DFT results

Nb2WMo8 intermetallic (C2/m)
functional: MACE-MPA-0 (machine-learned potential)
formation energy: -0.06 eV/atom

GeSi3 (Pmmn), (100) surface, 11.7 Å film, hydrogen-capped
functional: LDA
ionization energy: 4.67 eV

Al1 As1 Ga1 P1 (P3m1), (11-20) surface plane, film thickness 3.9 Å
functional: GW (G0W0 from r2SCAN)
calculated band gap: 3.65 eV

Ba1 H1 Mg1 P1 (P4/nmm)
functional: PET-OMat-S (machine-learned potential)
volume: 22.4 Å³/atom

InAl2NAs2 (P3m1), (11-20) surface, 7.7 Å film
functional: TASK
calculated band gap: 1.79 eV

GaAlNSb (Cc)
functional: GGA-PBEsol
elastic Debye temperature: 379.9 K

ScAgTiS4 (scandium silver titanium sulfide) (Imma)
functional: r²SCAN
calculated gap between filled and empty levels: 0.084 eV

InBP2 (R3m)
functional: PET-MAD-S 1.6 (machine-learned potential)
bulk modulus: 89 GPa